Simulation summary

- Cd2Zn2Se2TeS (P3m1), 1 + 1 superlattice: Stillinger-Weber (force field) elastic stiffness coefficient c44 28.82 GPa, VRH Poisson's ratio 0.292, polycrystalline longitudinal sound velocity 4.511 km s⁻¹, polycrystalline shear wave velocity 2.446 km s⁻¹, θ_D from elastic constants 275.2 K